Simulation summary

Task: estimate the DFT-r2SCAN result for Ca2Bi2O7 (space group Imma, orthorhombic).
Answer: electron effective mass for density of states calculations 0.30 m0, effective density of states in the conduction band at 300 K 4e+18 cm⁻³, spacing of the two lowest CBs 2.34 eV, hole effective mass m_h* 3.3 m0, m*_DOS,h 7.8 m0 and N_V (300 K) 5.4e+20 cm⁻³

Q: What does r2SCAN+rVV10 give for ZnN2F2 (space group P-3m1, trigonal)?
A: The electron effective mass for density of states calculations is 0.95 m0, the effective density of states in the conduction band at 300 K is 2.3e+19 cm⁻³, the spacing of the two lowest CBs is 2.35 eV, the hole effective mass m_h* is 6.2 m0, the m*_DOS,h is 16 m0 and the N_V (300 K) is 1.6e+21 cm⁻³.

Q: What does r2SCAN+rVV10 give for KCeCuTe3 (space group Cmcm)?
A: The electron effective mass for density of states calculations is 26 m0, the effective density of states in the conduction band at 300 K is 3.4e+21 cm⁻³, the spacing of the two lowest CBs is 0.00 eV, the hole effective mass m_h* is 1.4 m0, the m*_DOS,h is 2.3 m0 and the N_V (300 K) is 8.8e+19 cm⁻³.

Q: What does DFT-r2SCAN give for CaGe(PO4)2 (space group C2/m, monoclinic)?
A: The electron effective mass for density of states calculations is 0.80 m0, the effective density of states in the conduction band at 300 K is 1.8e+19 cm⁻³, the spacing of the two lowest CBs is 1.95 eV, the hole effective mass m_h* is 2.0 m0, the m*_DOS,h is 3.2 m0 and the N_V (300 K) is 1.4e+20 cm⁻³.

Task: estimate the DFT-r2SCAN result for Li3PS4 (space group Pmn21).
Answer: electron effective mass for density of states calculations 2.2 m0, effective density of states in the conduction band at 300 K 8.4e+19 cm⁻³, spacing of the two lowest CBs 0.03 eV, hole effective mass m_h* 1.8 m0, m*_DOS,h 1.8 m0 and N_V (300 K) 6e+19 cm⁻³

Q: What does DFT-r2SCAN give for ZnGa2Se4 (space group P-42m)?
A: The electron effective mass for density of states calculations is 0.17 m0, the effective density of states in the conduction band at 300 K is 1.7e+18 cm⁻³, the spacing of the two lowest CBs is 0.65 eV, the hole effective mass m_h* is 0.72 m0, the m*_DOS,h is 3.0 m0 and the N_V (300 K) is 1.3e+20 cm⁻³.

Q: What does DFT-r2SCAN give for SrPbGeO4 (space group P2_12_12_1, orthorhombic)?
A: The electron effective mass for density of states calculations is 4.2 m0, the effective density of states in the conduction band at 300 K is 2.2e+20 cm⁻³, the spacing of the two lowest CBs is 0.00 eV, the hole effective mass m_h* is 2.8 m0, the m*_DOS,h is 6.1 m0 and the N_V (300 K) is 3.7e+20 cm⁻³.

Task: estimate the r2SCAN+rVV10 result for Cu2HgSiTe2Se2 (space group Fmm2, orthorhombic).
Answer: electron effective mass for density of states calculations 0.16 m0, effective density of states in the conduction band at 300 K 1.5e+18 cm⁻³, spacing of the two lowest CBs 1.86 eV, hole effective mass m_h* 0.74 m0, m*_DOS,h 1.3 m0 and N_V (300 K) 3.7e+19 cm⁻³

Q: What does r2SCAN+U+rVV10 give for Rb2NiCl6 (space group Fm-3m)?
A: The electron effective mass for density of states calculations is 1.8 m0, the effective density of states in the conduction band at 300 K is 5.8e+19 cm⁻³, the spacing of the two lowest CBs is 0.63 eV, the hole effective mass m_h* is 2.0 m0, the m*_DOS,h is 7.3 m0 and the N_V (300 K) is 5e+20 cm⁻³.

Task: estimate the DFT-r2SCAN result for CuAs2O6 (space group C2/c, monoclinic).
Answer: electron effective mass for density of states calculations 5.9 m0, effective density of states in the conduction band at 300 K 3.6e+20 cm⁻³, spacing of the two lowest conduction bands in the spin channel of the CBM 1.01 eV, hole effective mass m_h* 2.4 m0, m*_DOS,h 3.5 m0 and N_V (300 K) 1.6e+20 cm⁻³

Task: estimate the r2SCAN+U result for CaMn2F10 (space group C2, monoclinic).
Answer: electron effective mass for density of states calculations 7.3 m0, effective density of states in the conduction band at 300 K 5e+20 cm⁻³, spacing of the two lowest conduction bands in the spin channel of the CBM 1.50 eV, hole effective mass m_h* 28 m0, m*_DOS,h 19 m0 and N_V (300 K) 2e+21 cm⁻³

Task: estimate the DFT-r2SCAN result for AuScOSe (space group P222_1, orthorhombic).
Answer: electron effective mass for density of states calculations 2.2 m0, effective density of states in the conduction band at 300 K 8.4e+19 cm⁻³, spacing of the two lowest CBs 0.12 eV, hole effective mass m_h* 0.73 m0, m*_DOS,h 1.5 m0 and N_V (300 K) 4.6e+19 cm⁻³

Task: estimate the r2SCAN+U+rVV10 result for MgNiF6 (space group R-3m, rhombohedral).
Answer: electron effective mass for density of states calculations 5.7 m0, effective density of states in the conduction band at 300 K 3.4e+20 cm⁻³, spacing of the two lowest CBs 0.00 eV, hole effective mass m_h* 9.9 m0, m*_DOS,h 8.3 m0 and N_V (300 K) 6e+20 cm⁻³

Q: What does r2SCAN+U give for KNiInF6 (space group P-31c, trigonal)?
A: The electron effective mass for density of states calculations is 0.44 m0, the effective density of states in the conduction band at 300 K is 7.4e+18 cm⁻³, the spacing of the two lowest conduction bands in the spin channel of the CBM is 0.54 eV, the energy offset to the CBM of the other spin channel is 0.06 eV, the m*_DOS,h is 29 m0 and the N_V (300 K) is 3.8e+21 cm⁻³.

Task: estimate the DFT-r2SCAN result for LuY3O6 (space group C2, monoclinic).
Answer: electron effective mass for density of states calculations 0.53 m0, effective density of states in the conduction band at 300 K 9.6e+18 cm⁻³, spacing of the two lowest CBs 0.51 eV, hole effective mass m_h* 5.4 m0, m*_DOS,h 9.8 m0 and N_V (300 K) 7.7e+20 cm⁻³

Q: What does r2SCAN+rVV10 give for C4H11AuBIN2 (space group P-1)?
A: The electron effective mass for density of states calculations is 2.4 m0, the effective density of states in the conduction band at 300 K is 9.1e+19 cm⁻³, the spacing of the two lowest CBs is 0.31 eV, the hole effective mass m_h* is 0.53 m0, the m*_DOS,h is 2.0 m0 and the N_V (300 K) is 7e+19 cm⁻³.

Task: estimate the DFT-r2SCAN result for ordered Li2Te0.5S0.5 (space group P4/mmm, tetragonal).
Answer: electron effective mass for density of states calculations 0.50 m0, effective density of states in the conduction band at 300 K 8.9e+18 cm⁻³, spacing of the two lowest CBs 0.40 eV, hole effective mass m_h* 0.76 m0, m*_DOS,h 5.1 m0 and N_V (300 K) 2.9e+20 cm⁻³

Q: What does r2SCAN+rVV10 give for Cs2LiNbS4 (space group P-1, triclinic)?
A: The electron effective mass for density of states calculations is 2.4 m0, the effective density of states in the conduction band at 300 K is 9.2e+19 cm⁻³, the spacing of the two lowest CBs is 0.04 eV, the hole effective mass m_h* is 1.8 m0, the m*_DOS,h is 4.2 m0 and the N_V (300 K) is 2.2e+20 cm⁻³.

Task: estimate the DFT-r2SCAN result for Sr2NbO3N (space group Cmcm, orthorhombic).
Answer: electron effective mass for density of states calculations 1.1 m0, effective density of states in the conduction band at 300 K 2.9e+19 cm⁻³, spacing of the two lowest CBs 1.11 eV, hole effective mass m_h* 0.49 m0, m*_DOS,h 1.7 m0 and N_V (300 K) 5.7e+19 cm⁻³

Q: What does r2SCAN+U+rVV10 give for Cs2TlVI6 (space group C2/m)?
A: The electron effective mass for density of states calculations is 4.3 m0, the effective density of states in the conduction band at 300 K is 2.2e+20 cm⁻³, the spacing of the two lowest conduction bands in the spin channel of the CBM is 0.93 eV, the hole effective mass m_h* is 4.6 m0, the m*_DOS,h is 9.7 m0 and the N_V (300 K) is 7.6e+20 cm⁻³.

Task: estimate the r2SCAN+rVV10 result for Sr2NpZrS6 (space group P21/c).
Answer: electron effective mass for density of states calculations 9.8 m0, effective density of states in the conduction band at 300 K 7.7e+20 cm⁻³, spacing of the two lowest conduction bands in the spin channel of the CBM 0.00 eV, hole effective mass m_h* 3.0 m0, m*_DOS,h 3.1 m0 and N_V (300 K) 1.4e+20 cm⁻³

Q: What does r2SCAN+rVV10 give for CsZn2ScBr8 (space group R-3)?
A: The electron effective mass for density of states calculations is 9.1 m0, the effective density of states in the conduction band at 300 K is 6.9e+20 cm⁻³, the spacing of the two lowest CBs is 0.01 eV, the hole effective mass m_h* is 5.0 m0, the m*_DOS,h is 8.4 m0 and the N_V (300 K) is 6.1e+20 cm⁻³.

Q: What does DFT-r2SCAN give for Rb3Sr2SbO6 (space group C2/m, monoclinic)?
A: The electron effective mass for density of states calculations is 0.40 m0, the effective density of states in the conduction band at 300 K is 6.4e+18 cm⁻³, the spacing of the two lowest CBs is 2.53 eV, the hole effective mass m_h* is 4.5 m0, the m*_DOS,h is 13 m0 and the N_V (300 K) is 1.2e+21 cm⁻³.

Q: What does r2SCAN+rVV10 give for ZrSn2Br8 (space group C2/m, monoclinic)?
A: The electron effective mass for density of states calculations is 1.8 m0, the effective density of states in the conduction band at 300 K is 6.1e+19 cm⁻³, the spacing of the two lowest CBs is 0.35 eV, the hole effective mass m_h* is 2.1 m0, the m*_DOS,h is 5.5 m0 and the N_V (300 K) is 3.3e+20 cm⁻³.